{"compound": "(0001) face of beta-Si3N4 bearing 6.0 NH2 and 6.0 NH species per square nanometre", "system": "O atom (in a molecule with no bond to the surface; bonded to H and C; accepting an H bond from N, donating an H bond to N) of intact adsorbed tBuCOOH, at a coverage of 0.67/nm²", "method": "HSE06 ΔSCF on r²SCAN+rVV10 geometries", "remark": "its lab check passed, but had no case like this", "binding energy E_b of the oxygen 1s level with respect to the vacuum level of the surface without adsorbates (calibrated to one measured line) [eV]": 536.61}
{"compound": "the reaction Ru(C2H5)Cp(CO)2* → Ru(C2H5)Cp(CO)* + CO* on Ru(0001) precovered with 5.0 C2H5 per nm²", "system": "1.59 nm² cell", "method": "harmonic transition-state theory on rev-vdW-DF2", "remark": "this method missed its lab check on clean surfaces' barriers; the layer rearranges into a higher form than its reference, and a lower one may exist; the search may have missed a lower arrangement of the layer; any barrier to entering the layer is left out; may be too fast, as any rise to the separated fragments isn't counted", "decadic logarithm of the reactive sticking coefficient at 300 °C in the absence of blocking by the layer": -3.7}